Computed values

## uncovered (0001) face of ruthenium, C atom (in C14H18Ru; bonded to 2 H and 2 C; one of 2 alike) of reacted Ru(EtCp)2 (rearranged), θ = 0.99 nm⁻²
PBEsol ΔSCF on r²SCAN+rVV10 geometries results
remark: not checked against measurements; other products may be lower; the hole is probably overscreened in this small cell; a charge-transfer final state, so the main line may lie higher
core-level C 1s binding-energy shift (relative to C bonded to 2 H and 2 C in gaseous Ru(EtCp)2, after adding the adsorbate-free surface's work function): 0.26 eV

## monoclinic HfO2 [P21/c], Ti_Hf–Li_i center, charge 0, spin 1/2, about C1 symmetry, nucleus: O with 2 Hf at 2.04 to 2.12 Å, 1 Li at 2.10 Å and 1 Ti at 2.12 Å, 2.12 Å from the atom with the most spin
HSE06 results
isotropic ¹⁷O hyperfine coupling a: 2.28 MHz
axial ¹⁷O hyperfine coupling b (A∥ = a + 2b): -2.55 MHz
quadrupole coupling eQVzz/h of ¹⁷O: -1.38 MHz
field-gradient asymmetry η: 0.36
net spin on the atom (in its Voronoi cell): 0.017 electrons
net p spin on the atom (in its PAW sphere): 0.004 electrons

## a-In-Ga-O (cation ratio In:Ga = 1:5), O atom (bonded to 1 In and 2 Ga; 3.89 Å from the defect) at an O vacancy holding one H (charge -1; as H on metal; the missing O was bonded to 1 In and 2 Ga; nearest metals In at 1.8 Å, Ga at 2.0 Å, Ga at 2.2 Å, Ga at 3.3 Å and Ga at 3.5 Å)
r²SCAN results
remark: such values missed their lab check; a learned potential made the glass; metals trap two of the electrons, and in HSE06 such forms are almost never as stable as charge +1
quadrupole coupling C_Q of ¹⁷O: 6.01 MHz
field-gradient asymmetry η: 0.29

## amorphous In-Ga-Zn oxide (In:Ga:Zn = 1:2:1), O atom (bonded to 1 In, 1 Ga and 1 Zn; 3.94 Å from the defect) at interstitial H (charge -1; as a hydroxyl; nearest metals In at 2.6 Å, In at 2.6 Å, Ga at 2.7 Å, Ga at 2.8 Å and Ga at 3.0 Å)
LAK on r²SCAN geometries results
remark: such values missed their lab check; a learned potential made the glass; metals trap two of the electrons, and in HSE06 such forms are almost never as stable as charge +1; includes a lasting rearrangement of the glass
quadrupole coupling C_Q of ¹⁷O: -4.44 MHz

## wurtzite AlN, Sr_Al defect, spin-polarized, total moment 1 μB at charge state 0 and 0 μB at charge state -1
DD-r²SCAN results
remark: such values missed their lab check
relaxation energy (charge 0, from the geometry of charge -1): 0.87 eV
Huang Rhys factor (charge 0, from the geometry of charge -1): 21
effective phonon energy (charge 0, along the 0/-1 configuration coordinate): 35 meV
relaxation energy (charge -1, from the geometry of charge 0): 0.92 eV
Huang Rhys factor (charge -1, from the geometry of charge 0): 21
effective phonon energy (charge -1, along the 0/-1 configuration coordinate): 37 meV

## a-Ga-Zn-O (cation ratio Ga:Zn = 1:2), O atom (neighbours Ga at 1.85 Å (which has 3 O), Ga at 1.90 Å (4 O), Ga at 1.90 Å (4 O); 1.91 Å from the defect) at an O vacancy holding one H (charge +1; as H on metal; the missing O was bonded to 3 Ga; nearest metals Ga at 1.8 Å, Ga at 1.9 Å, Ga at 2.5 Å, Zn at 3.4 Å and Zn at 3.6 Å)
HSE06 on r²SCAN geometries results
remark: such values missed their lab check; a learned potential made the glass; includes a lasting rearrangement of the glass
quadrupole coupling C_Q of ¹⁷O: 5.76 MHz
field-gradient asymmetry η: 0.35

## gaseous WCl5(py)⁺, cation of: pentachloro(pyridine)tungsten
ωB97M-V//ωB97X-D3(BJ) results
ground-state spin multiplicity: 1

## reaction Mo(N(CH3)2)3(NH)* → Mo(N(CH3)2)2(NH)* + N(CH3)2* on Mo/N-terminated β-Mo2N(001)
harmonic transition-state theory on r²SCAN+rVV10//rev-vdW-DF2 results
remark: the same calculation in rev-vdW-DF2 missed its lab check on barriers
log10 of the forward rate constant in s⁻¹ (200 °C): 4.0
log10 of the forward rate constant in s⁻¹ (300 °C): 5.7
log10 of the forward rate constant in s⁻¹ (400 °C): 7.0
log10 of the backward rate constant in s⁻¹ (300 °C, per site at unit coverages): 5.9

## anatase (TiO2), N_O–N_O center, charge -1, spin 1/2, about C1 symmetry, nucleus: O with 3 Ti at 1.92 to 2.00 Å, 2.53 Å from the atom with the most spin
HSE06 results
remark: this charge is never the stable one
isotropic ¹⁷O hyperfine coupling a: -1.68 MHz
axial ¹⁷O hyperfine coupling b (A∥ = a + 2b): -2.18 MHz
quadrupole coupling eQVzz/h of ¹⁷O: -1.20 MHz
field-gradient asymmetry η: 0.52
net spin on the atom (in its Voronoi cell): 0.014 electrons
net p spin on the atom (in its PAW sphere): 0.012 electrons

## a single Sn adatom at a close-packed step of Ta(110)
transition-state theory on PBEsol results
remark: the same calculation in r2SCAN+rVV10 missed its lab check on barriers
rate per path of hopping along the step's foot (25 °C): 560000 s⁻¹
rate per path of hopping along the step's foot (100 °C): 1.2e+07 s⁻¹
rate per path of hopping along the step's foot (250 °C): 3.8e+08 s⁻¹
rate per path of hopping along the step's foot (400 °C): 2.6e+09 s⁻¹

## amorphous multicomponent oxide with In, Ga and Zn cations in a mole ratio of 4:1:1, O atom (bonded to 4 In; 2.60 Å from the defect) at an O vacancy holding two H (charge +2; as one H on metal and a hydroxyl; the missing O was bonded to 4 In; nearest metals In at 2.1 Å, In at 2.3 Å, In at 2.5 Å, In at 2.6 Å and Ga at 3.3 Å)
HSE06 on r²SCAN geometries results
remark: such values missed their lab check; a learned potential made the glass
quadrupole coupling C_Q of ¹⁷O: -3.05 MHz

## Si2 V1 [P6222], O_i defect, p(H2O) = p(H2) = 1 bar, assuming no compound formation
PBEsol on rescaled r²SCAN geometries results
remark: not checked against measurements
log10 of the solubility in O atoms per host atom (100 °C): -36.9
log10 of the solubility in O atoms per host atom (400 °C): -21.4
log10 of the solubility in O atoms per host atom (800 °C): -14.0